First-principles data

| Formula | Symmetry | System | Functional | Remark | Weakest principal component of the ¹H hyperfine interaction [MHz] | ¹H principal hyperfine coupling constant (intermediate in magnitude) [MHz] | Largest-magnitude principal value of the ¹H hyperfine tensor [MHz] |
|---|---|---|---|---|---|---|---|
| β-Ga₂O₃ | - | (V(Ga)–Hᵢ) defect complex, charge -1, spin 1/2, on the Ga site with 4 O at a mean 1.84 Å, about Cs symmetry, nucleus: H with 1 O at 0.97 Å, part of the defect, 6.45 Å from the atom with the most spin | hybrid DFT (HSE06) | - | -0.20 | -0.43 | 0.65 |
| MgO | Fm-3m | interstitial H next to interstitial H, charge +1, spin 1/2, about D2h symmetry, nucleus: H with 1 O at 1.11 Å, 1 H at 1.27 Å and 2 Mg at 1.91 Å, part of the defect, 1.11 Å from the atom with the most spin, mean of 2 alike | hybrid DFT (HSE06) | this charge is never the stable one | 80.0 | 86.0 | 213 |
| monoclinic ZrO2 | P21/c | interstitial H next to interstitial H, charge -1, spin 1/2, about C1 symmetry, nucleus: H with 1 O at 0.98 Å and 1 Zr at 2.40 Å, part of the defect, 2.4 Å from the atom with the most spin | hybrid DFT (HSE06) | this charge is never the stable one | 9.05 | 10.3 | 17.2 |
| cubic diamond (C) | - | (V(C)–Hᵢ) defect complex, charge -2, spin 1/2, about Cs symmetry, nucleus: H with 1 C at 1.10 Å, part of the defect, 1.96 Å from the atom with the most spin | hybrid DFT (HSE06) | - | 5.09 | 10.8 | -13.7 |
| β-Si₃N₄ | - | (P(Si)–Hᵢ) defect complex, charge +1, spin 1/2, about C1 symmetry, nucleus: H with 5 N at 2.41 to 2.75 Å and 3 Si at 2.66 to 2.70 Å, part of the defect and with the most spin | hybrid DFT (HSE06) | this charge is never the stable one | 1376 | 1378 | 1380 |
| diamond cubic Si | Fd-3m | interstitial Fe next to interstitial H, charge +1, spin 1, about Cs symmetry, nucleus: H with 2 Si at 1.64 to 1.72 Å, part of the defect, 3.09 Å from the atom with the most spin | hybrid DFT (HSE06) | - | -78.5 | -87.2 | -88.3 |
| m-HfO₂ | - | (Al(Hf)–Hᵢ) defect complex, charge -1, spin 1/2, about C1 symmetry, nucleus: H with 1 O at 0.97 Å and 1 Hf at 2.56 Å, part of the defect, 2.56 Å from the atom with the most spin | hybrid DFT (HSE06) | this charge is never the stable one | 0.02 | 0.70 | 6.12 |
| 4H-SiC | - | (B(C)–Hᵢ) defect complex, 4H polytype, charge -1, spin 1/2, on the quasi-cubic site of C, about Cs symmetry, nucleus: H with 1 B at 1.31 Å and 2 Si at 1.68 to 1.70 Å, part of the defect and with the most spin | hybrid DFT (HSE06) | this charge is never the stable one | 156 | 159 | 178 |
| α-Al₂O₃ | - | (Si(Al)–Hᵢ) defect complex, charge +1, spin 1/2, about C1 symmetry, nucleus: H with 2 Al at 1.91 to 1.96 Å and 6 O at 2.01 to 2.06 Å, part of the defect and with the most spin | hybrid DFT (HSE06) | this charge is never the stable one | 1407 | 1409 | 1432 |
| zinc-blende GaAs | F4̄3m | (V(As)–Hᵢ) defect complex, charge -1, spin 1/2, about C1 symmetry, nucleus: H with 1 Ga at 1.58 Å, part of the defect, 2.56 Å from the atom with the most spin | hybrid DFT (HSE06) | this charge is never the stable one | -5.86 | -6.88 | 9.94 |
| zinc-blende SiGe | - | (V(Si)–Hᵢ) defect complex, an ordered alloy, charge 0, spin 1/2, about Cs symmetry, nucleus: H with 1 Ge at 1.54 Å, part of the defect, 2.82 Å from the atom with the most spin | hybrid DFT (HSE06) | - | -2.63 | -3.57 | 6.48 |
| α-quartz SiO₂ | P3₂21 | (P(Si)–Hᵢ) defect complex, charge -1, spin 1/2, about C1 symmetry, nucleus: H with 1 P at 1.44 Å, part of the defect, 1.44 Å from the atom with the most spin | hybrid DFT (HSE06) | this charge is never the stable one | 172 | 173 | 187 |
| A-La₂O₃ | - | (Hᵢ–Oᵢ) defect complex, charge 0, spin 1/2, about Cs symmetry, nucleus: H with 1 O at 1.00 Å and 3 La at 2.70 to 2.81 Å, part of the defect, 3.08 Å from the atom with the most spin | hybrid DFT (HSE06) | this charge is never the stable one | 19.1 | -21.0 | -25.1 |
| InGaZnO4 | P2/m | vacancy of In next to interstitial H, Ga and Zn ordered in rows, charge -1, spin 1/2, on the In site with 6 O at a mean 2.19 Å, about Cs symmetry, nucleus: H with 1 O at 0.97 Å, part of the defect, 3.57 Å from the atom with the most spin | hybrid DFT (HSE06) | - | -1.70 | -1.75 | 3.49 |
| Si2N2O | Cmc21 | vacancy of O next to interstitial H, charge -2, spin 1/2, about C1 symmetry, nucleus: H with 1 Si at 1.56 Å, part of the defect, 1.56 Å from the atom with the most spin | hybrid DFT (HSE06) | - | -13.8 | -19.4 | -27.4 |